First-principles data

Calculations on a gain peak (mostly the antisymmetric C-H stretch of CH3 bonded to Si) in the infrared difference spectrum (after less before, reacting groups only, field normal to the surface, 20 cm-1 line width) of the step O-H* + SiMe3(NMe2) → O-SiMe3* + HNMe2 on α-quartz SiO2(10-10) with 7.6 vicinal silanols per nm² (1.3 nm² supercell) with r2SCAN+rVV10 (remark: not checked against measurements; the product may have lower forms) yield an increase in I_IR per cell, reported as one line of the same peak amplitude of 8.7 km/mol. With r2SCAN on r2SCAN+rVV10 geometries, we obtain for a C atom (in C5H14NOSn; bonded to H, 2 C and Sn) of the adsorbed product of the step O-Sn(iPr)(NMe2)2* + H2O → O-Sn(iPr)(NMe2)(OH)* + HNMe2 (earlier: Sn(iPr)(NMe2)3 binds at O-H and loses NMe2 as HNMe2) on (0001) face of wurtzite-structure ZnO after hydroxylation, carrying 5.6 OH bridges per nm² (θ = 0.92 nm⁻²) (remark: the slab has an unscreened polarization field; the product may have lower forms) a ground-state q_Bader(C) of -0.29 e, a QTAIM charge of C in the presence of the core hole, including the hole's charge of -1.15 e and a core-hole-induced increase in the adsorbate's Bader electron count (overestimates CT) of 0.26. With HSE06, we obtain for Ti on Zr's site next to interstitial F in monoclinic ZrO2 [P21/c] (in its lowest form at each charge) (remark: the supercell may bias an open shell's anisotropy; not checked against measurements) a gradient of formation energy against tensile biaxial strain, (001) plane, charge -2, p-type limit (E_F at VBM) of -29 meV/% and a strain derivative of the defect formation energy under uniaxial tension along [100], charge state -2, Fermi level at the VBM of -14 meV/%. With HSE06 on r2SCAN geometries, we obtain for an O atom (bonded to 3 Ga; 3.92 Å from the defect) at interstitial H (charge +1; as a hydroxyl; nearest metals Ga at 2.3 Å, Ga at 2.3 Å, Ga at 2.5 Å, Ga at 3.3 Å and Ga at 3.3 Å) in amorphous GaZnO_x (Ga/Zn = 5/1) (remark: such values missed their lab check; a learned potential made the glass) a ¹⁷O quadrupole coupling constant (C_Q) of 4.68 MHz. With r²SCAN, we obtain for an O atom (bonded to 2 In and 2 Zn; 3.74 Å from the defect) at interstitial H (charge -1; as H on metal; nearest metals Zn at 1.6 Å, Zn at 1.7 Å, Zn at 2.0 Å, Zn at 2.6 Å and Zn at 3.4 Å) in amorphous InZnO_x (In/Zn = 1/3) (remark: such values missed their lab check; a learned potential made the glass; usually not the lowest form at this charge) a ¹⁷O quadrupole coupling constant (C_Q) of 2.07 MHz and a quadrupole asymmetry parameter η of 0.79. With PBEsol, we obtain for titanium segregated at the Ru(0001)∥O-terminated α-quartz SiO2(0001) coincidence interface (one solute per 0.82 nm² of interface, lattice-matched at 13:4 surface cells with a 13.9° twist, mismatch strain of -0.9% and -0.9% taken up by SiO2) (remark: the same calculation in r2SCAN missed its lab check; an idealized interface, with no sites tried inside the SiO2; the fracture surfaces are metastable; the bare oxygen-rich face may have a lower form) a ΔW_sep per solute atom (Rice-Wang), solute on the Ru fracture surface, negative for embrittlement of 2.53 eV. Calculations on an F atom (in HF, which has no bond to the surface; bonded to H; donating an H bond to O) of reacted hexafluorobutadiene (split into C4HF5 (with H from the slab, with no bond to the surface) and HF (with H from the slab, with no bond to the surface)) on fully oxygen-covered TiN(111), with the O adatoms extending the N sublattice and a third of them carrying H (θ = 1.08 nm⁻²) with RPBE ΔSCF on r2SCAN+rVV10 geometries (remark: not checked against measurements; an idealized termination; other products may be lower) yield a ΔE_B(F 1s) + Φ(adsorbate-free surface), relative to gaseous C4F6 F bonded to C at 1.35 Å of -4.77 eV. With r²SCAN, we obtain for 3C-SiC:Zn (F-43m, 1.56% of Si sites, [Zn] = 7.6×10²⁰ cm⁻³) (periodic dopants in charge state q = 0, undoped lattice parameters from r2SCAN, w/o SOC) (remark: not checked against measurements; one dopant per cell can't show mixed charge states) a no. of free carriers per dopant (host conduction or valence band) of 0.00. With RPBE on r2SCAN geometries, we obtain for Au on Ta's site in Ta4N5 [I4/m] (remark: not checked against measurements) a solution energy of Au relative to bulk Au and bulk Ta of 5.93 eV. With transition-state theory on HSE06-D3(BJ)//r2SCAN+rVV10 with a ωB97M-V cluster correction, we obtain for the reaction F* + H* → HF(g) (recombinative desorption) at two bonded surface atoms (Ge-F and Sn-H) on otherwise H-covered Ge(110) (1.36 nm² cell) (remark: r2SCAN+rVV10 missed its lab check on barriers) a log10 of the rate constant in s⁻¹ at 300 °C of -5.9, a log10 of the rate constant in s⁻¹ at 400 °C of -3.1 and a log10 of the rate constant in s⁻¹ at 500 °C of -1.0. Calculations on Rh_{Ti} in rutile O2Ti [P42/mnm] (total magnetization (μB): 1 for q = 0, 0 for q = -1) with HISS (remark: depends on the cell's size; such values missed their lab check) yield a spectral width of the emission at T = 0 K (e⁻ capture, initial q = 0) of 0.55 eV. With r2SCAN-D4//ωB97X-D3(BJ), we obtain for the gas-phase reaction Sn(N(CH3)2)4 + N2H4 → Sn(N(CH3)2)3(NH2NH) + HN(CH3)2 (remark: the same calculation in ωB97M-V missed its lab check on activation energies) a 298 K activation enthalpy for the singlet channel measured from the separated-reactant asymptote of 11.9 kJ mol⁻¹.